Calculated properties

formula & case & functional & remark & result \\
\hline
bare TiN(100) & surface N atom (bonded to 5 Ti, and to Al of the adsorbate; level with the adsorbate-free surface's top heavy atom) beside the adsorbed product of the step AlEt3 → AlEt2* + Et*, coverage 0.86 per nm² & r2SCAN ΔSCF on r2SCAN+rVV10 geometries & its lab check passed, but had no case like this; the product may have lower forms & N 1s core-level binding energy (CLBE, Fermi-level reference, aligned to one measured peak) 397.17 eV; ΔE$_{B}$(N 1s) relative to the substrate line -0.05 eV; initial-state component of the N 1s binding energy shift with respect to the substrate line -0.10 eV; final-state component of the N 1s CLS (referenced to the substrate line) 0.05 eV \\
adsorbate-free cubic-phase TaN(100) with structural distortion & N atom (bonded to 2 C and Hf, and to Ta of the surface; N-C 1.47 Å, N-Hf 2.29 Å, N-surface Ta 2.30 Å; one of 2 alike) of intact adsorbed Hf(NMe2)4, adsorbed at a surface density of 0.65 × 10¹⁴ per cm² & RPBE ΔSCF on r2SCAN+rVV10 geometries & its lab check passed, but had no case like this; the thin slab distorts; the surface is metastable, as it has a lower form; the slab is probably too thin, so it may be 0.4 eV off; the hole is probably overscreened in this small cell & N 1s core-level binding energy (CLBE, Fermi-level reference, aligned to one measured peak) 399.20 eV; ΔE$_{B}$(N 1s) relative to the substrate line 0.75 eV \\
bare Mo(110) & N atom (bonded to H and 2 C, and to Mo of the surface) of intact adsorbed HNEtMe, coverage 0.89 per nm² & RPBE ΔSCF on r2SCAN+rVV10 geometries & its lab check passed, but had no case like this & N 1s core-level binding energy (CLBE, Fermi-level reference, aligned to one measured peak) 399.91 eV \\
hydroxylated α-cristobalite SiO$_{2}$(101) (single silanols, 4.9 OH/nm²) & N atom (in Cl3H2NTa; bonded to 2 H and Ta) of the adsorbed product of the step O-TaCl4* + NH3 → O-TaCl3(NH2)* + HCl (earlier: TaCl5 binds at O-H and loses Cl as HCl), adsorbed at a surface density of 0.61 × 10¹⁴ per cm² & PBEsol ΔSCF on r2SCAN+rVV10 geometries & its lab check passed, but had no case like this; the product may have lower forms & binding energy E$_{b}$ of the nitrogen 1s level with respect to the vacuum level of the surface without adsorbates (calibrated to one measured line) 404.53 eV \\